First-principles data

crystal  symmetry  method  DOS effective mass of electrons m_de [m_0]  electron effective mass in the lightest direction [m_0]  effective electron mass m_n* in the direction of largest mass [m_0]  energy of the next band above the CBM at the same k-point, relative to the CBM [eV]  hole DOS mass [m_0]  hole effective mass in the lightest direction [m_0]
RbICl2  Pnma  r2SCAN+rVV10  4.63  1.58  4.82  0.16  6.66  2.16
In6Te2Se7  Cm  r2SCAN+rVV10  0.122  0.124  0.136  1.32  5.73  0.969
CaGa2SiO6  C2  DFT-r2SCAN  0.39  0.37  0.41  3.07  5.59  4.19
NaTaO3  R-3c  r2SCAN+rVV10  2.872  0.50  0.55  0.00  15.416  3.689